First-principles data

formula & symmetry & theory & result \\
\hline
RuCoSrO$_{5}$ & C2/c & r²SCAN+U shifted to the HSE06 gap & refractive index at long wavelengths 2.58; electronic permittivity 6.66; refractive index at 589 nm 2.99; birefringence at long wavelengths 0.123; birefringence at 589 nm 0.235; onset of direct absorption at 1 per μm 2.39 eV \\
NiCuCs$_{2}$Cl$_{6}$ & I4/mmm & r²SCAN+U+rVV10 shifted to the HSE06 gap & refractive index at long wavelengths 1.99; electronic permittivity 3.96; refractive index at 589 nm 2.16; birefringence at long wavelengths 0.207; birefringence at 589 nm 0.357; onset of direct absorption at 1 per μm 2.71 eV \\
Zn$_{2}$CdMgTe$_{4}$ & I$\bar{4}$2m & r²SCAN shifted to the HSE06 gap with spin–orbit coupling & refractive index at long wavelengths 2.60; electronic permittivity 6.74; refractive index at 589 nm 2.91; birefringence at long wavelengths 0.001; birefringence at 589 nm 0.017; onset of direct absorption at 1 per μm 2.13 eV \\
C$_{11}$H$_{14}$N$_{2}$O$_{4}$S & P2$_{1}$ & r²SCAN+rVV10 shifted to the HSE06 gap & refractive index at long wavelengths 1.72; electronic permittivity 2.96; refractive index at 589 nm 1.77; birefringence at long wavelengths 0.174; birefringence at 589 nm 0.221; Abbe number 21 \\
Cs2ThBr8 & C2/m & r²SCAN+rVV10 shifted to the HSE06 gap & refractive index at long wavelengths 1.81; electronic permittivity 3.26; refractive index at 589 nm 1.88; birefringence at long wavelengths 0.403; birefringence at 589 nm 0.529; Abbe number 12 \\
C$_{16}$H$_{15}$N$_{3}$O$_{2}$ & Cc & r²SCAN+rVV10 shifted to the HSE06 gap & refractive index at long wavelengths 1.86; electronic permittivity 3.44; refractive index at 589 nm 1.92; birefringence at long wavelengths 0.514; birefringence at 589 nm 0.606; Abbe number 16 \\
C$_{14}$H$_{13}$BClF$_{2}$N$_{3}$O & P$\bar{1}$ & r²SCAN+rVV10 shifted to the HSE06 gap & refractive index at long wavelengths 2.02; electronic permittivity 4.10; refractive index at 589 nm 2.53; birefringence at long wavelengths 1.041; birefringence at 589 nm 2.061; onset of direct absorption at 1 per μm 2.32 eV \\
CoV2O6·2H2O & Pnma & r²SCAN+U shifted to the HSE06 gap & refractive index at long wavelengths 1.92; electronic permittivity 3.68; refractive index at 589 nm 2.00; birefringence at long wavelengths 0.235; birefringence at 589 nm 0.273; Abbe number 15 \\
La$_{6}$Sb$_{4}$O$_{12}$Se$_{3}$ & Fd$\bar{3}$m & r²SCAN shifted to the HSE06 gap & refractive index at long wavelengths 2.48; electronic permittivity 6.17; refractive index at 589 nm 2.79; onset of direct absorption at 1 per μm 1.95 eV; calculated onset above band gap 0.19 eV; onset of direct absorption at 10 per μm 2.83 eV \\
C$_{12}$H$_{7}$Br$_{2}$N & P2$_{1}$ & r²SCAN+rVV10 shifted to the HSE06 gap & refractive index at long wavelengths 1.95; electronic permittivity 3.82; refractive index at 589 nm 2.04; birefringence at long wavelengths 0.545; birefringence at 589 nm 0.652; Abbe number 14 \\
C$_{17}$H$_{10}$N$_{4}$O$_{5}$ & C2/c & r²SCAN+rVV10 shifted to the HSE06 gap & refractive index at long wavelengths 1.97; electronic permittivity 3.87; refractive index at 589 nm 2.09; birefringence at long wavelengths 0.479; birefringence at 589 nm 0.574; Abbe number 7.3 \\
C$_{6}$H$_{13}$NO$_{4}$ & P2/c & r²SCAN+rVV10 shifted to the HSE06 gap & refractive index at long wavelengths 1.51; electronic permittivity 2.27; refractive index at 589 nm 1.52; birefringence at long wavelengths 0.132; birefringence at 589 nm 0.141; Abbe number 64 \\
TiCsSe$_{3}$ & P$\bar{1}$ & r²SCAN+rVV10 shifted to the HSE06 gap & refractive index at long wavelengths 2.65; electronic permittivity 7.04; refractive index at 589 nm 3.62; birefringence at long wavelengths 0.694; birefringence at 589 nm 2.094; onset of direct absorption at 1 per μm 1.78 eV \\
C22H26Cl2N6Pd & P-1 & r²SCAN+rVV10 shifted to the HSE06 gap & refractive index at long wavelengths 1.80; electronic permittivity 3.23; refractive index at 589 nm 1.85; birefringence at long wavelengths 0.304; birefringence at 589 nm 0.352; Abbe number 23 \\
PaK$_{2}$Sb$_{2}$Se$_{6}$ & C2/m & r²SCAN+rVV10 shifted to the HSE06 gap & refractive index at long wavelengths 2.61; electronic permittivity 6.84; refractive index at 589 nm 2.85; birefringence at long wavelengths 0.357; birefringence at 589 nm 0.502; onset of direct absorption at 1 per μm 2.25 eV \\
NiSrF$_{6}$ & R$\bar{3}$m & r²SCAN+U shifted to the HSE06 gap & refractive index at long wavelengths 1.75; electronic permittivity 3.06; refractive index at 589 nm 1.80; birefringence at long wavelengths 0.068; birefringence at 589 nm 0.076; Abbe number 20 \\